HISS gives oxygen vacancy near the SiO2/Si(110) interface (z = 2.4 Å into a-SiO2 (z = 0 at interface 1), bonding neighbors: 2 Si) (remark: one site in one model; shallow levels aren't counted) a stable charge across the gap of Si of 0.00 e.